Computed values

Crystal & Space group & Functional & Computed band gap [eV] \\
\hline
Li2WO3(TeO3) & R3 & HSE06 & 4.20 \\